Crystal; System; Functional; Remark; Result
oxygen vacancy near the HfO2/GaAs(110) interface; 3.2 Å from the upper (110) face of GaAs, interface 1, into amorphous HfO2, 4 Hf bonded; HSE06; "one site in one model; this method missed its lab check"; "vertical level above valence band of GaAs (charge +1 to 0) 1.39 eV; relaxation energy after the vertical transition (charge +1 to 0) 0.95 eV; vertical level above valence band of GaAs (charge 0 to +1) -0.46 eV; relaxation energy after the vertical transition (charge 0 to +1) 0.90 eV; mass-weighted displacement ΔQ between the charge states (+1/0) 5.4 amu^½ Å"
an As vacancy near the interface of Al2O3 on As-terminated GaAs(001); 6.5 Å into the GaAs from interface 1, the upper As-terminated (001) face of GaAs against Al2O3, at a site bonded to 4 Ga; HSE06; "one site in one model; a metastable level; the defect moves or rebonds away from this site; not converged with the cell's size; this method missed its lab check; includes rebonding"; "vertical level above valence band of GaAs (charge -2 to -1) 0.26 eV; relaxation energy after the vertical transition (charge -2 to -1) 0.82 eV; mass-weighted displacement ΔQ between the charge states (-1/-2) 12.3 amu^½ Å"